## tetragonal (P42/nmc) Hf0.5Zr0.5O2 with Ce on 12.5% of the cation sites, clamped to the polar phase's (111) plane at -2% biaxial strain, in its own lowest orientation, one quasi-random Hf14Zr14Ce4O64 cell
DFT-PBEsol results
remark: the same calculation in r2SCAN+rVV10 missed its lab check; the tetragonal cell is distorted, and is tetragonal only on average
energy difference from the polar Pca2_1 film, E − E_film(Pca2_1): 5.3 meV per formula unit

## adsorbate-free TiN(100), ordered monolayer of the carboxylic acid C12H25NO2 (R-COOH → RCOO* + ½ H2, R = 11-aminoundecyl), 4.48 molecules per nm², 2 per cell
r2SCAN+rVV10 on rev-vdW-DF2 geometries results
remark: not checked against measurements
grafting energy per molecule from the vapour onto the ungrafted surface (favourable when negative): -3.50 eV
work function of the surface without the monolayer: 2.78 eV

## ZrO2 in the polar orthorhombic Pca2_1 structure with Y replacing 3.12% and Gd replacing 3.12% of the cations, charge-balanced by vacancies on 1.56% of the O sites, stress-free, one quasi-random Zr30YGdO63 cell, uniform polarization reversal through the tetragonal structure
r2SCAN+rVV10 results
remark: not checked against measurements
polarization reversal barrier: 32.8 meV per formula unit
energy offset of the reversed-polarization state from the starting state, without dopant migration: 17.2 meV per formula unit
half of the polarisation reversal 2P_s along the c-axis: 47.8 μC/cm2

## gaseous SiF2(NEt2), name: (diethylamido)difluorosilicon
binary-encounter-Bethe (BEB) theory on G0W0 levels//ωB97X-D3(BJ) results
remark: not checked against measurements
total electron impact ionisation cross-section at 70 eV: 18.2 Å²
total electron impact ionisation cross-section at 100 eV: 18.1 Å²
total electron impact ionisation cross-section at 200 eV: 14.9 Å²
total electron impact ionisation cross-section at 500 eV: 8.99 Å²
total electron impact ionisation cross-section at 1000 eV: 5.51 Å²

## α-quartz SiO2, Li_i-Ga_Si associate, charge +1, spin 1/2, about C1 symmetry
hybrid DFT (HSE06) results
remark: HSE06, which gave the structure, may spread the hole too far
net unpaired spin on all gallium atoms combined: -0.01 electrons
net unpaired spin on all lithium atoms combined: 0.00 electrons
net unpaired spin on all oxygen atoms combined: 1.02 electrons
net unpaired spin on all silicon atoms combined: -0.02 electrons

## an O vacancy near the interface of amorphous La2O3 on amorphous SiO2, 5.9 Å into the amorphous SiO2 from interface 1, total charge +1, reaction: Si-H-Si → Si-Si + H on a nearby anion
HISS results
remark: one path at one site in one model; not checked against measurements
energy barrier from the initial state to the transition state: 2.57 eV

## non-crystalline In-Zn oxide of metal composition In:Zn = 1:5, O atom (bonded to 1 In and 3 Zn at 1.95 to 2.13 Å), defect-free, quenched sample 3
DFT (r2SCAN) results
remark: such values missed their lab check; a learned potential made the glass; the sign means little, as η is near 1
C_Q (e²qQ/h) of ¹⁷O: 3.00 MHz
electric field gradient asymmetry parameter: 0.97

## Ruddlesden-Popper Sr4Hf3O10, (001) film at 0% biaxial strain, space group P21/c, the ideal Ruddlesden-Popper cell's axes a ≤ b
PBEsol on r2SCAN+rVV10 geometries results
remark: not checked against measurements; the Ruddlesden-Popper cell can't hold tilts that may lower it
mean Born effective charge Z*_aa of O: -2.68 e
average Born dynamical charge of O along b: -2.68 e
mean cc component of the Born effective charge tensor of O: -2.65 e

## non-crystalline Ga-Zn oxide of metal composition Ga:Zn = 1:5, O atom (neighbours Ga at 1.88 Å (which has 4 O), Zn at 1.94 Å (4 O), Zn at 2.05 Å (4 O), Zn at 2.27 Å (4 O); 2.79 Å from the defect) at an O vacancy (charge +2; the missing O was bonded to 4 Zn; nearest metals Zn at 2.1 Å, Zn at 2.6 Å, Zn at 2.7 Å, Zn at 2.8 Å and Zn at 3.4 Å), 1 eV broadening, energy scale calibrated to ZnO's measured peak
r2SCAN with half a core hole results
remark: not checked against measurements; a learned potential made the glass
σ_peak (O K-edge absorption, 1st of 4 peaks): 0.97 Mb
maximum cross-section σ_max of O K-edge absorption peak 2 of 4: 0.94 Mb
absolute height of the 3rd of 4 oxygen K-edge absorption peaks: 0.75 Mb
O K-edge NEXAFS peak height (absolute cross section, 4th of 4 peaks): 0.44 Mb

## tetragonal (P4mm) PbZr0.5Ti0.5O3(001) sandwiched between short-circuited Pd(001) electrodes, 16 cation planes thick, ending in (Zr,Ti)O2 below and PbO above, ordered alloy, fcc Pd strained to fit the film, single domain, at the top electrode
TASK on r2SCAN+rVV10 geometries results
remark: the same calculation in r2SCAN+rVV10 missed its lab check; sensitive to the k-mesh; sensitive to spin; an interface reacted; includes any change in the interface's bonding
Δφ_Bn on switching P from pointing toward the electrode to pointing away from it: -0.32 eV

## α-Al2O3 (space group R-3c), As on Al's site, net spin 1 μB at charge -3 and 0 μB at charge -4, in a metastable form at charge -4
HISS results
remark: one charge is never the lowest (negative U); an unsure charge correction
generalized coordinate change ΔQ, charge states -3/-4: 3.11 amu^½ Å
max. atomic displacement, -3/-4: 0.24 Å

## HfZrO4 (space group Pc), W on Hf's site next to Y on Hf's site, polar orthorhombic phase, Hf and Zr in alternate (001) planes, charge +1
DFT (r2SCAN) results
remark: such values missed their lab check
initial-state chemical shift of the oxygen 1s binding energy for one atom 0.9 Å from the centre of the defect, referenced to the perfect lattice: 1.55 eV
initial-state chemical shift of the oxygen 1s binding energy for one atom 2.1 Å from the centre of the defect, referenced to the perfect lattice: -0.07 eV
initial-state chemical shift of the oxygen 1s binding energy for one atom 2.4 Å from the centre of the defect, referenced to the perfect lattice: -0.18 eV
O 1s binding energy shift from the defect-free crystal in the initial-state approximation, for one atom 2.5 Å from the defect centre (lower value of 2 site types at this distance): 0.83 eV
initial-state chemical shift of the oxygen 1s binding energy, referenced to the perfect lattice, for the atom with the higher value of 2 distinct kinds lying 2.5 Å from the centre of the defect: 0.89 eV
initial-state chemical shift of the oxygen 1s binding energy for one atom 2.6 Å from the centre of the defect, referenced to the perfect lattice: 0.36 eV